DFT results

PET-MAD-S 1.6 (machine-learned potential) gives RbTl2F7 (space group Cmmm) a formation enthalpy of -2.3 eV atom⁻¹. DFT (PBEsol) gives Hf4TiZn5 (space group P4/mmm) a formation enthalpy of -0.2 eV atom⁻¹. r2SCAN+rVV10 gives HCoOCl (space group P63mc) (remark: doubtful: it includes the strain energy of another functional's geometry) a formation enthalpy of -1.1 eV atom⁻¹. HSE06 hybrid DFT gives K7NbAs4 (space group Pmn21) a formation enthalpy of -0.5 eV atom⁻¹.